{"compound": "InGaZnO4 with an amorphous structure", "system": "hydroxyl's H at interstitial H (charge +1)", "method": "r2SCAN meta-GGA", "remark": "such values missed their lab check, which had only other elements; a learned potential made the glass; some sites aren't minima in HSE06; some sites include a lasting rearrangement of the glass", "unsigned quadrupolar coupling C_Q of the ²H nucleus, average of 61 sites [MHz]": 0.239, "minimum magnitude of the ²H quadrupolar coupling constant C_Q over 61 sites [MHz]": 0.117, "upper end of the range of ²H C_Q magnitudes at 61 sites [MHz]": 0.311, "²H NQCC (C_Q) magnitude scatter (1σ, N = 61 sites) [MHz]": 0.040, "absolute ²H quadrupole coupling constant C_Q, averaged over the 4 sites where the attached O is coordinated by 1 Ga and 1 Zn [MHz]": 0.251, "absolute ²H quadrupole coupling constant C_Q, averaged over the 7 sites where the attached O is coordinated by 1 Ga and 2 Zn [MHz]": 0.242}